diamond cubic Si, O_i-Se_Si pair, charge +1, spin 1/2, about Cs symmetry, nucleus: Si with 3 Si at 2.34 Å and 1 Se at 2.43 Å, 4.22 Å from the atom with the most spin by HSE (remark: probably depends on the cell's size; the isotropic part lacks core polarization) => principal ²⁹Si hyperfine value (smallest in size) 1.31 MHz, principal ²⁹Si hyperfine value (middle in size) 1.61 MHz, principal ²⁹Si hyperfine value (largest in size) -19.8 MHz
4H-SiC, complex of a vanadium atom occupying a Si lattice site and a Sc atom occupying a Si lattice site, 4H polytype, charge -1, spin 1/2, on the quasi-cubic site of Si and the quasi-cubic site of Si, about C1 symmetry, nucleus: Si with 4 C at 1.86 to 1.89 Å, 3.07 Å from the atom with the most spin, mean of 2 alike by HSE (remark: the isotropic part lacks core polarization) => principal ²⁹Si hyperfine value (smallest in size) -22.8 MHz, principal ²⁹Si hyperfine value (middle in size) -23.2 MHz, principal ²⁹Si hyperfine value (largest in size) -27.8 MHz